Simulation summary

Al2Ni6Nb3 (space group Im-3m, No. 229) by r²SCAN -> ΔE_f -0.37 eV/atom